DFT results

compound, symmetry, system, theory, density [g/cm³], cohesive energy [eV/atom], states at Fermi level [per eV per atom]
Mn-Fe-Al compound MnFeAl, P-3m1, spin-unpolarized, DFT (r2SCAN), 6.86, 3.65, 0.754